First-principles data

lithium orthovanadate (Li₃VO₄) (P2/c) by SOGGA11 => electron effective mass 3.77 m₀
Ca₂Ba₂Sb₂Se (I4/mmm) by HSE06 hybrid DFT => electron effective mass 0.26 m₀
ordered CuIn₀.₅Al₀.₅O₂ (P2/m), +1% (100) biaxial strain by r2SCAN meta-GGA => electron effective mass 0.56 m₀
C₆HI₂N₃O₆ (C2) by HSE06+D3 (remark: doubtful) => electron effective mass 3.89 m₀
ZnPtY₂O₆ (R3̄) by DFT (PBEsol) => electron effective mass 1.94 m₀
beta-lithium nitride by GLLB-SC => electron effective mass 0.43 m₀
Ni₂Li₂TeO₆ (C2/m) by HSE06 hybrid DFT (remark: not the ground state) => electron effective mass 0.60 m₀
Hg₃PbSeTe₃ (Pmm2) by r2SCAN meta-GGA => electron effective mass 0.20 m₀
Hg3Zn2STe4 (R3m) by HISS => electron effective mass 0.07 m₀
C₃H₆N₈ (P1̄), +2% biaxial (001) strain at constant perpendicular cell length by HSE06+D3(BJ) (remark: doubtful) => electron effective mass 3.95 m₀
PbTl₂HgBr₄ (C2/m), -1.5% biaxial (100) strain at constant perpendicular cell length by r2SCAN meta-GGA => electron effective mass 0.33 m₀
Mg₃Be₂Se₂Te₃ (R3m), +2% (0001) biaxial strain by r2SCAN meta-GGA => electron effective mass 0.26 m₀
C₁₄H₄Br₁₀ (P1̄), at 1 GPa by rVV10 => electron effective mass 0.61 m₀
MgLaLuO4 (Aem2), at 6 GPa by AM05 => electron effective mass 1.19 m₀
C₈H₁₂S₄ (P1̄), at 1.5 GPa by TASK (remark: doubtful) => electron effective mass 2.05 m₀
krypton (Kr) (Fm3̄m), at 3 GPa by DFT-LDA => electron effective mass 0.38 m₀ [experimental value: Kr (solid, Fm-3m) at ambient pressure: electron mass 0.5 m_e (from Wannier series of methyl iodide impurity, impurity absorption spectra)]
SnMnTl₄F₁₂ (R3̄m), -0.5% (0001) biaxial strain by r2SCAN meta-GGA => electron effective mass 4.54 m₀
ZnMg₂BN₃ (P6₃/mmc) by HSE06 hybrid DFT => electron effective mass 0.28 m₀
LiCa2CuO4 (P4/mmm) by r2SCAN meta-GGA => electron effective mass 1.22 m₀
Mg2P2O7 (P21/c), on the lattice of Fe2P2O7 by SCAN => electron effective mass 0.46 m₀
ordered Mg₀.₅Cd₀.₅TlF₃ (P4/mmm), at 12 GPa by DFT (PBEsol) => electron effective mass 0.41 m₀
CCl₂F₃I (Cmce), +1.2% strain applied along the [001] axis by HSE06+D3(BJ) (remark: doubtful: the result may have an error that comes from the set-up or the analysis) => electron effective mass 3.32 m₀
delafossite CuLaO₂ (R3̄m) by r2SCAN meta-GGA => electron effective mass 0.74 m₀
IrCoV₂Si₂ (P4̄m2), fixed Nb₂CoIrSi₂ cell by r2SCAN meta-GGA (remark: doubtful) => electron effective mass 0.44 m₀